rev-vdW-DF2 gives a boron phosphide layer on MoSSe (S bottom, Mo middle, Se top) in AbA Ca stacking (stacking listed bottom to top, anions in uppercase, layers strained to a common in-plane lattice constant) (remark: not checked against measurements) a calculated energy gap of 0.8 eV.